Computed values

According to rev-vdW-DF2//r2SCAN+rVV10, the reaction MoOF4 → MoF4* + O* at a full inhibitor layer of aniline (bound by aniline → C6H6N* + ½ H2; 2.7 per nm²), less one molecule per cell, on bare W(110) (1.48 nm² cell) (remark: not checked against measurements; from a constrained structure, not a true saddle) has a transition-state energy (relative to the separated reactants) of -3.95 eV and a shift of the transition-state energy by the inhibitor (inhibited less uninhibited surface, each at its best site) of -0.36 eV.